Calculated properties

Calculations on HgGa$_{2}$Br$_{8}$ [No. 12] with r²SCAN+rVV10 yield a V$_{zz}$ at the Hg nucleus of 9.20 ×10²¹ V/m², a mercury electric field gradient (EFG) asymmetry parameter of 0.62, a Hg NQCC (absolute value) of 86.1 MHz and a highest-frequency Hg NQR line of 45.8 MHz.
Calculations on BaScPt$_{2}$Al [No. 119] with r2SCAN meta-GGA yield a V$_{zz}$ at the Pt nucleus of 33.7 ×10²¹ V/m² and a platinum electric field gradient (EFG) asymmetry parameter of 0.48.
Calculations on Ag$_{2}$HgSiSe$_{4}$ [No. 121] with r²SCAN+rVV10 yield a V$_{zz}$ at the Si nucleus of -0.20 ×10²¹ V/m².
Calculations on Sr3Au2As4 [C2/m] with r²SCAN+rVV10 yield a V$_{zz}$ at the Au nucleus of 40.5 ×10²¹ V/m², a gold electric field gradient (EFG) asymmetry parameter of 0.51, an Au NQCC (absolute value) of 535 MHz and a highest-frequency Au NQR line of 279 MHz.
Calculations on Ca$_{3}$Ir$_{2}$Zn$_{9}$ [No. 71] with r2SCAN meta-GGA yield a V$_{zz}$ at the Ir nucleus of -9.04 ×10²¹ V/m², an iridium electric field gradient (EFG) asymmetry parameter of 0.59, an Ir NQCC (absolute value) of 178 MHz and a highest-frequency Ir NQR line of 94.2 MHz.
With r2SCAN meta-GGA, we obtain for KIr$_{2}$As$_{2}$ [No. 139] a V$_{zz}$ at the Ir nucleus of 11.9 ×10²¹ V/m² and an iridium electric field gradient (EFG) asymmetry parameter of 0.00.
With r²SCAN+rVV10, we obtain for Tl$_{4}$HgI$_{6}$ (tetrathallium mercury hexaiodide) [No. 128] a V$_{zz}$ at the Hg nucleus of -37.3 ×10²¹ V/m², a mercury electric field gradient (EFG) asymmetry parameter of 0.00, a Hg NQCC (absolute value) of 349 MHz and a highest-frequency Hg NQR line of 174 MHz.
Calculations on Pt$_{2}$InBi [No. 187] with r2SCAN meta-GGA yield a V$_{zz}$ at the Pt nucleus of -22.7 ×10²¹ V/m² and a platinum electric field gradient (EFG) asymmetry parameter of 0.00.
Calculations on Pt$_{2}$Au [No. 164] with r2SCAN meta-GGA yield a V$_{zz}$ at the Pt nucleus of -6.05 ×10²¹ V/m², a platinum electric field gradient (EFG) asymmetry parameter of 0.00, a V$_{zz}$ at the Au nucleus of -2.04 ×10²¹ V/m², a gold electric field gradient (EFG) asymmetry parameter of 0.00, an Au NQCC (absolute value) of 26.9 MHz and a highest-frequency Au NQR line of 13.5 MHz.
With r2SCAN meta-GGA, we obtain for Ir$_{2}$Si$_{3}$ [No. 194] a V$_{zz}$ at the Ir nucleus of -24.3 ×10²¹ V/m², an iridium electric field gradient (EFG) asymmetry parameter of 0.00, an Ir NQCC (absolute value) of 479 MHz and a highest-frequency Ir NQR line of 239 MHz.
Calculations on FePtAl [Cmcm] with r2SCAN meta-GGA yield a V$_{zz}$ at the Pt nucleus of 16.9 ×10²¹ V/m² and a platinum electric field gradient (EFG) asymmetry parameter of 0.72.
Calculations on LiPt$_{2}$CdH [No. 123] with r2SCAN meta-GGA yield a V$_{zz}$ at the Pt nucleus of 22.5 ×10²¹ V/m² and a platinum electric field gradient (EFG) asymmetry parameter of 0.48.